Bi2O2Te (I4/mmm, No. 139), Ga-on-Bi substitution by the study of a defect (r²SCAN, against HSE06's band edges) → defect formation enthalpy at mid-gap E_F under the growth conditions most favourable to the defect 2.15 eV
PbSc8Si7O28 (Cm), no spin by r²SCAN0 → atomic volume 11.7 A^3/atom
natisite-type TiNa2GeO5 by r2SCAN → bulk modulus 94 GPa
NdNiAl (P-62m) by r2SCAN → r2SCAN-calculated hydrogen adsorption energy ΔE_H -0.89 eV, r²SCAN adsorption energy of CH3 0.05 eV, atomic hydrogen adsorption energy minus CH3 adsorption energy from the r²SCAN meta-GGA -0.94 eV
SnCdCu2SeS3 (Cm, No. 8), N at an interstitial site by r²SCAN, against HSE06's band edges → donor energy level below the bottom of the conduction band 0.46 eV, energy separation between the deepest defect level and the nearest band edge 0.46 eV
Sc2AsS (R-3m, No. 166) by r²SCAN+rVV10 → shear modulus of elasticity 67 GPa, modulus of elasticity 165 GPa
Mo2Ta (I4/mmm, No. 139) by r²SCAN+rVV10 → enthalpy of formation -0.18 eV per atom
FeK2F5 (C2/m, No. 12), (100) facet by r²SCAN+U → ionisation energy 6.50 eV
Y4Zr3O12 (P-1), neutral O vacancy, O-rich by r2SCAN → formation energy 6.67 eV
Bi24Ga7AlO48 (Cm) by r²SCANh → net magnetization 0.00 Bohr magnetons per atom
MgBF5 (C2/c, No. 15) by r²SCAN+rVV10 → enthalpy of formation -3.42 eV per atom
Ge2Te3 (P-31m, No. 162) by optB86b-vdW → E_exf per unit area 26.7 meV/Å^2
Ga2CuBa3 (C2/c, No. 15), (111) facet by PBEsol → vacuum work function 1.95 eV
Zn2HgAuAs2Br2 (Pmma, No. 51) by r2SCAN → enthalpy of formation -0.34 eV per atom
GeAs2Se4 (R-3m, No. 166), (0001) facet by r²SCAN+rVV10 → semilocal EA 4.56 eV, ionisation energy I at the semilocal level 5.04 eV
wolframite-type WMgO4 by an optimally tuned hybrid (PBE-based, with a spin-orbit correction) → calculated smallest vertical gap minus fundamental gap at the optimally tuned hybrid level 0.06 eV